formula  space group  case  theory  remark  result
gaseous MnI(CO)3  -  name: tricarbonyliodomanganese  binary-encounter-Bethe (BEB) theory on G0W0 levels//ωB97X-D3(BJ)  not checked against measurements; a ground state's spin is unsure  peak total electron-impact ionization cross section 17.1 Å²; electron energy at the peak of the ionization cross section 87 eV
bilayer of α-In2Se3-type In2Te3 (fourfold side down) on α-In2Se3-type In2Te3 (fourfold side up) in AcBbA CbBaC stacking  -  sites lettered from the bottom, anions in capitals  rev-vdW-DF2  not checked against measurements  valence band maximum relative to the vacuum above -5.628 eV; conduction band minimum relative to the vacuum above -5.275 eV
Ti-substituted Pbca Hf0.5Zr0.5O2 (antipolar orthorhombic), Ti/(all cations) = 12.5%  -  clamped to the polar phase's (001) plane at +2% biaxial strain, in its own lowest orientation, one quasi-random Hf14Zr14Ti4O64 cell  DFT (LDA)  not checked against measurements  energy relative to the polar Pca21 film -16.3 meV per formula unit
sphalerite (zinc sulphide)  -  aluminum atom occupying a zinc lattice site complexed with a silver atom occupying a zinc lattice site (Al_{Zn}–Ag_{Zn}), in its lowest form at each charge  DFT-HSE06  not checked against measurements  change in formation energy at a hydrostatic volume change of -1.5% (charge +1, Fermi level at the valence band top) 59 meV; change in formation energy at a hydrostatic volume change of +1.5% (charge +1, Fermi level at the valence band top) -57 meV; change in formation energy at -2% biaxial strain in the (001) plane in the most favourable orientation (charge +1, Fermi level at the valence band top) 59 meV; change in formation energy at +2% biaxial strain in the (001) plane in the most favourable orientation (charge +1, Fermi level at the valence band top) -62 meV; change in formation energy at -1% strain under uniaxial stress along [110] in the most favourable orientation (charge +1, Fermi level at the valence band top) 26 meV; change in formation energy at +1% strain under uniaxial stress along [110] in the most favourable orientation (charge +1, Fermi level at the valence band top) -20 meV
amorphous In-Zn oxide (In:Zn = 2:1)  -  O atom (neighbours Zn at 1.93 Å (which has 4 O), Zn at 2.12 Å (4 O), In at 2.12 Å (5 O), In at 2.24 Å (6 O)), defect-free, quenched sample 6, 1 eV broadening, energy scale calibrated to ZnO's measured peak  LAK with a full core hole on r2SCAN geometries  not checked against measurements; a learned potential made the glass  peak cross-section of the O K-edge absorption (1st of 2 peaks) 1.11 Mb; peak cross-section of the O K-edge absorption (2nd of 2 peaks) 0.79 Mb
hexagonal gallium(III) nitride  -  phosphorus atom occupying a nitrogen lattice site complexed with a magnesium atom occupying a gallium lattice site (P_{N}–Mg_{Ga}), charge 0, spin 1/2, about C3v symmetry, nucleus: Ga with 4 N at 1.94 to 1.95 Å, 4.6 Å from the atom with the most spin, mean of 6 alike  DFT-HSE06  -  quadrupole coupling eQVzz/h of ⁶⁹Ga 2.71 MHz; field-gradient asymmetry η 0.21; net spin on the atom (in its Voronoi cell) 0.001 electrons; net d spin on the atom (in its PAW sphere) 0.001 electrons
Zn substituting for one Si atom at a depth of 5.0 Å in Si/Ti-terminated TiSi(210)  -  axes b < c < a  r2SCAN+rVV10 on rescaled rev-vdW-DF2 geometries  the same calculation in rev-vdW-DF2 missed its lab check on pure metals  substitution energy (Zn taken from solid Zn, Si returned to solid Si) 1.17 eV
4H-SiC/SiO2 heterostructure formed on the polar faces  -  O atom (bonded to 2 Si at 1.59 to 1.60 Å with an angle of 133°; 3.0 Å from the defect's centre; 1.8 Å into the amorphous SiO2 from the interface at the C face (000-1) of 4H-SiC) at a C dangling bond (backed by three Si) with added F (charge 0; 0.2 Å into the 4H-SiC from the interface at the C face (000-1) of 4H-SiC) in a stack  r2SCAN ΔSCF on HSE06 geometries  atoms' shifts narrowly missed their lab check; one small model of the interface  core-level O 1s binding-energy shift (relative to the mean line inside the amorphous SiO2 without the defect) -0.71 eV
H-passivated Si0.5Ge0.5(100)-2×1 (one H on every dimer atom) after an uptake of 4.9 HF/nm²  -  recoil ejection of SiF3 from the surface, kick along the outward normal to the group SiF3 as a whole, which has 1 Si-Ge bond to the surface and whose Si lies 1.44 Å below the highest atom, 1.22 nm² cell at 0 K  DFT-r2SCAN  -  length of its Si-Ge bond to the surface (before the kick) 2.35 Å; mean Si-F bond length within the group (before the kick) 1.59 Å; total Bader charge of the group (before the kick) -0.09 e
amorphous In-Ga-Zn-O (In:Ga:Zn = 3:1:2)  -  Zn atom (bonded to 4 O; 2.83 Å from the defect) at an O vacancy holding one H (charge -1; as H on metal; the missing O was bonded to 3 In; nearest metals In at 1.9 Å, In at 2.2 Å, In at 2.2 Å, Zn at 3.5 Å and Zn at 3.5 Å)  DFT-r2SCAN  such values missed their lab check; a learned potential made the glass; it may ionize in a larger cell; metals trap two of the electrons, and in HSE06 such forms are almost never as stable as charge +1; includes a lasting rearrangement of the glass  quadrupole coupling C_Q of ⁶⁷Zn -18.9 MHz; field-gradient asymmetry η 0.87
a 2-atom Au cluster on hydroxylated monoclinic HfO2(-111), with 2.3 terminal OH and 2.3 bridging OH per nm²  -  unreacted with the surface  rev-vdW-DF2  the same calculation in r2SCAN+rVV10 missed its lab check  energy of the heaped or upright form less the flat-lying form 0.49 eV
amorphous In-Ga-Zn-O (In:Ga:Zn = 3:2:1)  -  O atom (bonded to 2 In and 2 Ga; 3.60 Å from the defect) at interstitial H (charge -1; as H on metal; nearest metals In at 1.8 Å, Ga at 2.4 Å, Ga at 2.9 Å, In at 2.9 Å and Zn at 3.0 Å)  DFT-r2SCAN  not checked against measurements; a learned potential made the glass; usually not the lowest form at this charge; without the cell's charged background, about 0.2 eV higher per unit of positive charge; with the core hole its sign may differ  initial-state O 1s binding-energy shift (relative to its element's mean in the defect-free film) -0.19 eV; initial-state O 1s binding-energy shift (relative to the same atom without the defect) -0.01 eV
Q³ α-cristobalite SiO2(101) surface (4.9 SiOH nm⁻²)  -  band of the rock of CH3 bonded to Si (mixed with the antisymmetric Si-C stretch of CH3 bonded to Si; the 2nd highest in wavenumber of 3 such; 2 modes per cell) at the reacting site before the step O-SiMe3* + AlMe3 → O-AlMe2* + SiMe4 (earlier: SiMe3(NMe2) binds at O-H and loses NMe2 as HNMe2), 1.6 nm² cell  rev-vdW-DF2  such values missed their lab check in r2SCAN+rVV10  harmonic wavenumber (intensity-weighted mean) 748 cm-1
the aqueous cleavage of the Ge-O bond of Ge(OH)3-OGe(OH)3 (a cluster model of GeO2) by acid hydrolysis with H3O⁺  -  2 further explicit waters, etchant at 1 mol/L, associative path  ωB97M-V/C-PCM//B3LYP-D4  this method missed its lab check; in ωB97M-V/SMD it lies below a neighboring minimum, so is no barrier from that side; probably too high, as the hydronium must stay beside the bond  Gibbs energy of the second transition state relative to the separated reactants (H transfer, 25 °C) 43.9 kJ/mol; Gibbs energy of the third transition state relative to the separated reactants (Ge-O breaks and H transfer, 25 °C) 41.5 kJ/mol
diamond cubic silicon  -  interstitial iron complexed with germanium on a lattice site (Fe_{i}–Ge_{Si}), net spin 3 μB at charge +1 and 2 μB at charge 0  DFT-HSE06  the pair isn't bound at some charges; such values missed their lab check  emission width at 0 K (electron capture at charge +1) 0.12 eV; emission width at 0 K (hole capture at charge 0) 0.13 eV
[Ta(H3SiO4)2(OH)4]⁻ dissolved in water  -  octahedral, singlet, ligand bound by 2 O, protonated at O ×6; ligand, in any protonation state: silicate  ωB97M-V/SMD//B3LYP-D4 with no outer waters  -  intrinsic atomic orbital charge on Ta 1.99 e; mean intrinsic atomic orbital charge per H3SiO4 ligand -0.60 e; mean intrinsic atomic orbital charge per hydroxide ligand -0.45 e; intrinsic atomic orbital charge on the most positive H 0.428 e
hydroxyl-covered (0001) face of alpha-Al2O3 with 15.3 bridged OH groups/nm²  -  band of the O-H stretch of OH bonded to two Al (the lower in wavenumber of 2 such; one mode per cell) at the reacting site before the step O-H* + Ru(EtCp)2 → O-Ru(EtCp)* + EtCpH, 1.4 nm² cell  DFT-PBEsol  not checked against measurements  infrared intensity (per cell, field normal to the surface) 6.8 km/mol
rock-salt MgO with 2 Hf for Mg and 2 Mg vacancies in 16 formula units  -  lowest arrangement found, stress-free, space group C2/m, pseudocubic axes a ≤ b ≤ c  PBEsol on r2SCAN+rVV10 geometries  not checked against measurements  mean Born effective charge of Mg along a 2.01 e; mean Born effective charge of Mg along b 2.02 e; mean Born effective charge of Mg along c 2.02 e; mean Born effective charge of Hf along a 4.72 e; mean Born effective charge of Hf along b 4.45 e; mean Born effective charge of Hf along c 4.45 e
Mn at the Σ13 symmetric tilt grain boundary of bcc Mo with boundary plane (431) and tilt axis [-111]  -  one solute atom per 1.01 nm²  DFT-PBEsol  the same calculation in r2SCAN missed its lab check  segregation energy from a substitutional site in bulk Mo (negative if bound) (most stable site) -0.74 eV
rhenium  P63/mmc, #194  freestanding 2.9-nm-thick (0001)-oriented thin film, 13 atomic layers, 300 K, current along [11-20], by projection on atomic spheres  DFT-r2SCAN  a lower magnetic state may have been missed  share of the ballistic conductance (layer 7 from the top) 8.6 %
clean (110) facet of GaAs  -  etch step SOCl2(g) → Cl (on 1 Ga) + SOCl (on 1 As) (SOCl2 breaking its S-Cl bond), 1.35 nm² cell  r2SCAN+rVV10  charges from the smooth valence density  Bader charge of the reacting Ga atom at the transition state 0.66 e; Bader charge of the reacting As atom at the transition state -0.60 e; Bader charge of the reacting S atom at the transition state 1.55 e; Bader charge of the reacting Cl atom at the transition state -0.37 e
amorphous In-Ga-Zn oxide (In:Ga:Zn = 2:1:3)  -  Zn atom (bonded to 4 O; 3.78 Å from the defect) at interstitial H (charge -1; as a hydroxyl; nearest metals Zn at 2.1 Å, Zn at 2.3 Å, Zn at 2.4 Å, In at 2.5 Å and In at 2.7 Å)  HSE06 on r2SCAN geometries  such values missed their lab check; a learned potential made the glass; the structure isn't a minimum in HSE06; metals trap two of the electrons, and in HSE06 such forms are almost never as stable as charge +1; includes a lasting rearrangement of the glass  quadrupole coupling C_Q of ⁶⁷Zn 22.5 MHz
wurtzite AlN  P63mc  Ca on Al's site next to interstitial H, charge +1, C1 symmetry  RPBE at r2SCAN's lattice  -  bond length H-N (at the defect) 1.033 Å; distance H···N (to the nearest acceptor that the defect's H faces) 2.118 Å
the gas-phase protolysis Ru(CH2CHCH2)2(cod) + HCOOH → Ru(CH2CHCH2)(HCOO)(cod) + CH3CHCH2  -  cod: 1,5-cyclooctadiene  transition-state theory with Eckart tunneling on r2SCAN-D4//ωB97X-D3(BJ)  the same calculation in ωB97M-V missed its lab check on rates; part of the path wasn't followed, so the barrier may be higher; a far lower saddle may exist  log10 of the rate constant in cm³ molecule⁻¹ s⁻¹ (100 °C, high-pressure limit) -18.4; log10 of the rate constant in cm³ molecule⁻¹ s⁻¹ (200 °C, high-pressure limit) -17.7; log10 of the rate constant in cm³ molecule⁻¹ s⁻¹ (300 °C, high-pressure limit) -17.2; log10 of the rate constant in cm³ molecule⁻¹ s⁻¹ (400 °C, high-pressure limit) -16.7